Calculated properties

PET-MAD-S 1.6 (machine-learned potential) gives MoRu2Si (P4/mmm) an average volume per atom of 13.4 A^3/atom.
PBEsol gives PdGaTe4 (P-1) a density of states within about 0.4 eV of the Fermi energy of 0.479 states/eV per atom and a highest phonon frequency at q = 0 for the cell used in the calculation of 179.7 cm^-1.
MACE-MPA-0 (machine-learned potential) predicts that Pd3HfSe5 (R3) has an average volume per atom of 20.3 A^3/atom.
DD-r²SCANH gives CH4 (methane) (I-43m) a calculated direct band gap of 12.80 eV.
PBEsol predicts that LiScIrSb (F-43m) has an average electron effective mass of 0.96 m0.
r²SCAN gives hcp Ag (P63/mmc) (+0.75% shear strain between [11-20] and [0001]) (remark: without LO-TO splitting) a highest optical phonon frequency at Γ of 161 cm^-1.
PBEsol predicts that Mo3Ir (P2/m) has an enthalpy of formation of 0.04 eV/atom.
HSE06 predicts that Ca2CdWO6 (R3) has a calculated energy gap of 4.67 eV.
HSE06 gives Sc3AlN4 (Pm-3m) (at 10 GPa) a calculated direct band gap of 1.348 eV.
r²SCAN gives BaPbWO6 (P312) a calculated energy gap of 1.75 eV.
PET-OMAD-S (machine-learned potential) predicts that Ta2W3 (R-3m) has a lowest optical-branch frequency at the BZ center (negative for an imaginary mode) of 142.2 cm^-1.
PET-OMAD-S (machine-learned potential) gives Nb3CN2 (Cm) an average volume per atom of 10.9 A^3/atom.